Calculated properties

According to DFT-r2SCAN, the (010) surface of CsNC (space group Amm2) (14.4 Å film) has an ionisation energy of 6.00 eV.

According to DFT-r2SCAN, a (110) slab of LaSO (space group Cmce) (8.1 Å film) has an ionisation energy of 3.93 eV.

According to DFT-r2SCAN, a (010) slab of Ga2Al2P3As (space group Cm) (5.9 Å film) has an ionisation energy of 5.70 eV.

At the DFT-PBEsol level, a (010) slab of alane (space group Pnnm) (3.7 Å film) shows an ionisation energy of 6.09 eV.

According to r2SCAN+D3(BJ), an ultrathin sheet of gallium(II) telluride (space group R3m) (3 layers) (remark: doubtful) has an ionisation energy of 4.96 eV. When GaTe (C2/m) is measured, the ionisation energy is 4.95 eV.

According to DFT (LDA), a (110) slab of ordered Sc0.5In0.5N (space group P4/mmm) (11.5 Å film) has an ionisation energy of 4.00 eV.

According to DFT-PBEsol, a (001) slab of tetragonal scheelite BVO (space group I4_1/a) (5.8 Å film) has an ionisation energy of 7.28 eV.

According to DFT-PBEsol, the (001) surface of ZnBi (space group Pbca) (8.3 Å film) has an ionisation energy of 4.11 eV.

According to DFT-PBEsol, a (010) slab of alumotantite (aluminium tantalate) (5.6 Å film) has an ionisation energy of 7.54 eV.

According to DFT-PBEsol, a (110) slab of silicon (space group C2/m) (10.2 Å film, hydrogen-capped) has an ionisation energy of 4.84 eV.

At the DFT (LDA) level, the (11-20) surface of Ga2Al2N3P (space group P3m1) (8.3 Å film) shows an ionisation energy of 4.88 eV.

At the HSE06@PBE level, a sheet of Bi2Te3 (space group R-3m) (2 layers) shows an ionisation energy of 5.08 eV. In the lab, Bi2Te3 (R-3m) shows an ionisation energy of 5.3 eV (photoemission threshold).

At the DFT (LDA) level, a (100) slab of orthorhombic magnesium silicon nitride (space group Pna2_1) (13.3 Å film) shows an ionisation energy of 5.08 eV.

According to r2SCAN+rVV10, an ultrathin sheet of ordered PtS0.25Se1.75 (space group Pm) (2 layers) (remark: doubtful) has an ionisation energy of 5.50 eV.

According to r2SCAN+D3(BJ), an ultrathin sheet of β-indium monoselenide (1 layer) has an ionisation energy of 6.24 eV.

At the DFT-PBEsol level, a (010) slab of In3P2Sb (space group Imm2) (12.9 Å film) shows an ionisation energy of 4.62 eV.

At the RPBE level, the (11-20) surface of In4AlAs5 (space group R3m) (8.6 Å film) shows an ionisation energy of 4.83 eV.

According to DFT-PBE, an ultrathin sheet of 2H-tungsten telluride (2 layers) has an ionisation energy of 4.62 eV.

At the r2SCAN+D4 level, an ultrathin sheet of AsPS3 (space group P2_1/c) (1 layer) shows an ionisation energy of 6.06 eV.

According to optB86b-vdW, a (110) slab of galena (lead(II) sulfide) (18.8 Å film) has an ionisation energy of 4.32 eV. When PbS (Fm-3m) is measured, the ionisation energy is 5 eV (photoemission threshold).

According to HSE06@PBE, an ultrathin sheet of ZrPCl (space group P3m1) (2 layers) (remark: doubtful) has an ionisation energy of 5.47 eV.

According to DFT-PBEsol, a (0001) slab of InGaO3 (space group R-3) (18.8 Å film) has an ionisation energy of 6.25 eV.

According to DFT-r2SCAN, a (010) slab of aluminium niobate (space group Pbcn) (5.6 Å film) has an ionisation energy of 7.76 eV.

According to DFT-PBE, a (010) slab of MgCd2ZnTe4 (space group Cm) (4.6 Å film) has an ionisation energy of 5.54 eV.

At the DFT-PBEsol level, the (010) surface of Na2CuF4 (space group P21/c) (9.2 Å film) shows an ionisation energy of 5.43 eV.

At the HSE06@PBE level, an ultrathin sheet of Bi2Sb2Te5Se (remark: doubtful) shows an ionisation energy of 5.28 eV.

At the PBEsol+D3(BJ) level, the (100) surface of rutile GeO2 (space group P42/mnm) (4.4 Å film) shows an ionisation energy of 8.45 eV.

At the r2SCAN+rVV10 level, an ultrathin sheet of manganese phosphorus trisulfide (space group C2/m) (1 layer) (remark: not the ground state) shows an ionisation energy of 5.72 eV.

According to DFT (LDA), an ultrathin sheet of SnSSe (space group P3m1) (1 layer) (remark: doubtful) has an ionisation energy of 6.43 eV.

At the PBE+D3(BJ) level, the (010) surface of Al6As5P (space group Cm) (6.0 Å film) shows an ionisation energy of 5.32 eV.

At the PBE+D3(BJ) level, the (010) surface of Cd2SnO4 (space group Pbam) (5.0 Å film) shows an ionisation energy of 5.63 eV.

At the PBE+D3 level, an ultrathin sheet of antimony(III) telluride (space group R-3m) (2 layers) shows an ionisation energy of 4.65 eV.